Computed values

cubic AlMoWTi in F-43m, (1 1 0) surface, 4.4 Å thick film; r²SCAN; surface energy γ: 2.29 J/m2
rhombohedral ScKSe2 in R-3m, (11-20) surface, 3.9 Å thick film; PET-MAD-S 1.6 (machine-learned potential); surface energy γ: 0.40 J/m2
cubic ZnCoY2 in Fm-3m, (1 1 0) surface, 7.2 Å thick film; r²SCAN+rVV10 (remark: doubtful: it includes the strain energy of another functional's geometry); surface energy γ: 1.40 J/m2
tetragonal AuPd4Sc5 in P4/mmm, (1 1 0) surface, 9.2 Å thick film; PET-OMat-S (machine-learned potential); surface energy γ: 1.07 J/m2
tetragonal ZnAgZr4 in P4/mmm, (1 1 0) surface, 6.9 Å thick film; MACE-MPA-0 (machine-learned potential); surface energy γ: 1.50 J/m2
tetragonal Ag3Ti2 in P4/nmm, (1 0 0) surface, 8.3 Å thick film; r²SCAN; surface energy γ: 1.65 J/m2
cubic SnNiNb in F-43m, (1 1 0) surface, 6.3 Å thick film; DFT-LDA; surface energy γ: 1.90 J/m2
trigonal Mo2FeKO8 in P-3m1, (10-10) surface, 4.9 Å thick film; vdW-DF2 (remark: doubtful: it includes the strain energy of another functional's geometry); surface energy γ: 1.63 J/m2